Simulation summary

Li2YSbTe2Se2 (space group P2/m) by r²SCAN0 (remark: doubtful: it includes the strain energy of another functional's geometry) → energy of mixing from Li2YSbTe4 and Li2YSbSe4 in the P2/m structure 50.48 meV/atom